We ran derived from Eliashberg theory (on r2SCAN's linear response, with PBEsol's spin-orbit correction) on Hf2AsTe2 in R-3m and found that its thermodynamic critical field at 0 K is 1 mT.
We ran derived from Eliashberg theory (on r2SCAN's linear response, with PBEsol's spin-orbit correction) on Pt$_{3}$Tl in Pm-3m (spin-orbit: if heavy) and found that its thermodynamic critical field at 0 K is 12 mT.
We ran derived from Eliashberg theory (on r2SCAN's linear response, with PBEsol's spin-orbit correction) on Ta$_{2}$Be$_{3}$Zn in R-3m (spin-orbit: if heavy) and found that its thermodynamic critical field at 0 K is 0 mT.
We ran derived from Eliashberg theory (on r2SCAN's linear response, with PBEsol's spin-orbit correction) on Nb$_{8}$Os in I4/mmm and found that its thermodynamic critical field at 0 K is 45 mT.